First-principles data

Formula, Space group, System, Functional, Result
oxygen-bridged dimer H2N–Si(O)–O–Si–OH at a strain of −1%, -, -, PBE, destabilization energy from strain and crowding 0.30 eV per dimer; ionisation potential 4.36 eV
cubic La3PbB, Pm-3m, (210) surface, r2SCAN, surface energy 0.92 J/m2